According to rev-vdW-DF2, Ca$_{2}$LaAlN (P4/mmm, No. 123) has a density of states within about 0.2 eV of the Fermi energy of 1.038 states/eV per atom.
According to HSE06 hybrid DFT, Ba$_{2}$GaO$_{3}$Cl (P4/nmm, No. 129) has a calculated energy gap of 3.39 eV.
According to DFT (PBEsol), Zr$_{2}$WSi$_{6}$ (C222, No. 21) has a B$_{0}$ of 167 GPa.
According to DFT (PBEsol), CuAgBi2O4 (C2/m) has an atomic volume of 17.2 A^3/atom.